Calculated properties

Task: estimate the HSE result for BeAg2SnTe3S (space group P1).
Answer: ΔH_mix relative to BeAg2SnS4 (I-4) and BeAg2SnTe4 (I-4) 17.88 meV atom⁻¹